Simulation summary

formula  theory  remark  Cu monovacancy formation energy [eV]  formation energy of the Cu self-interstitial atom (SIA) [eV]
Cu self-diffusion along the Σ17 (410)[001] symmetric tilt grain boundary in fcc Cu  DFT (PBEsol)  the same calculation in r2SCAN missed its lab check  0.45  0.27